The ligand transfer F* + HCl → Cl* + HF, which hands Cl to a top Sc atom (originally bonded to 6 F) on ScF3(100) at its sixfold site (1.62 nm² cell) was studied in r²SCAN+rVV10, where its Bader charge of the reacting Sc atom at the transition state equals 2.27 e, its Bader charge of the reacting F atom at the transition state equals -0.77 e, its Bader charge of the reacting H atom at the transition state equals 0.47 e and its Bader charge of the reacting Cl atom at the transition state equals -0.44 e.